Crystal  Symmetry  Theory  Volume [Å³/atom]
As2 Nb3 P1  Imm2  r2SCAN  17.0
Ge1 V1 Y1  P4/nmm  r2SCAN  19.4
CaHOAt  C2/m  PET-MAD-S 1.6 (machine-learned potential)  22.7
Hf2 Se7 Te1  Pm  PET-OMAD-S (machine-learned potential)  24.5